formula, symmetry, method, computed E_gap [eV], experiment
Mg₂SiO₄, "Cmc2₁, #36", r²SCAN, 5.75, "Mg2SiO4 (forsterite, Pnma): optical gap = 7.5 eV (single crystal, onset of absorption, possibly excitonic, band gap may be higher, optical transmission)"
Ca₂TiO₄, "I4/mmm, #139", r²SCAN, 2.35, -